Calculated properties

crystal  symmetry  system  theory  energy relative to the unstrained cell [meV/atom]  mean in-plane stress, positive in tension [GPa]
ordered HfS0.5Se1.5  P-3m1, trigonal  +2% (0001) biaxial strain, out-of-plane dimension fixed  PBE+D3(BJ)  8.318  2.797